Calculated properties

Calculations on Hf-site Mn in monoclinic hafnium oxide (charge -2, spin 5/2, about C1 symmetry, nucleus: O with 2 Hf at 1.98 to 1.99 Å and 1 Mn at 2.24 Å, 2.24 Å from the atom with the most spin) with PBEsol on HSE06 geometries (remark: the sign means little, as η is near 1) yield a quadrupole coupling eQVzz/h of ¹⁷O of 0.40 MHz.

With DD-PBE0 on HSE06 geometries, we obtain for interstitial F next to interstitial F in α-quartz SiO2 (space group P3221) (charge -1, spin 1/2, about C1 symmetry, nucleus: O with 2 Si at 1.66 to 1.85 Å, with the most spin) (remark: this charge is never the stable one; HSE06, which gave the structure, may spread the hole too far; the sign means little, as η is near 1) a quadrupole coupling eQVzz/h of ¹⁷O of -10.3 MHz.

Calculations on Zn-site Cu complexed with an O-site vacancy in zinc oxide (ZnO) (charge +2, spin 1/2, about Cs symmetry, nucleus: O with 1 Cu at 1.89 Å and 3 Zn at 1.99 to 2.02 Å, 1.89 Å from the atom with the most spin) with r2SCAN on HSE06 geometries yield a quadrupole coupling eQVzz/h of ¹⁷O of -3.00 MHz and a net spin on the atom (in its Voronoi cell) of 0.135 electrons.

With r2SCAN on HSE06 geometries, we obtain for Zn on In's site in bixbyite In2O3 (space group Ia-3) (charge 0, spin 1/2, on the In site with 6 O at a mean 2.19 Å, about C2 symmetry, nucleus: O with 4 In at 2.18 to 2.26 Å, 2.92 Å from the atom with the most spin, mean of 2 alike) (remark: a lower, rearranged state exists) a quadrupole coupling eQVzz/h of ¹⁷O of 2.04 MHz and a net spin on the atom (in its Voronoi cell) of 0.030 electrons.

With r2SCAN on HSE06 geometries, we obtain for O-site C complexed with the H interstitial in α-alumina (charge 0, spin 1/2, about C1 symmetry, nucleus: O with 4 Al at 1.84 to 2.04 Å, 2.59 Å from the atom with the most spin) a quadrupole coupling eQVzz/h of ¹⁷O of 2.05 MHz and a net spin on the atom (in its Voronoi cell) of 0.043 electrons.

With HSE06, we obtain for interstitial H next to interstitial H in rutile TiO2 (space group P42/mnm) (charge +1, spin 1/2, about C1 symmetry, nucleus: O with 3 Ti at 1.87 to 2.03 Å, 2.03 Å from the atom with the most spin) (remark: this charge is never the stable one; the sign means little, as η is near 1) a quadrupole coupling eQVzz/h of ¹⁷O of 1.34 MHz and a field-gradient asymmetry η of 0.97.

With r2SCAN on HSE06 geometries, we obtain for Cu on Ga's site in beta-Ga2O3 (space group C2/m) (charge -1, spin 1/2, on the Ga site with 6 O at a mean 2.00 Å, about C1 symmetry, nucleus: O with 2 Ga at 1.80 to 1.89 Å and 1 Cu at 2.05 Å, 2.05 Å from the atom with the most spin) (remark: the sign means little, as η is near 1) a quadrupole coupling eQVzz/h of ¹⁷O of -4.34 MHz.

With r2SCAN on HSE06 geometries, we obtain for Hf on In's site next to interstitial O in InGaZnO4 (space group P2/m) (Ga and Zn ordered in rows, charge +2, spin 1/2, on the In site with 6 O at a mean 2.19 Å, about Cs symmetry, nucleus: O with 1 O at 1.32 Å, 1 Ga at 2.22 Å and 1 Hf at 2.30 Å, part of the defect and with the most spin) (remark: the sign means little, as η is near 1) a quadrupole coupling eQVzz/h of ¹⁷O of 12.7 MHz.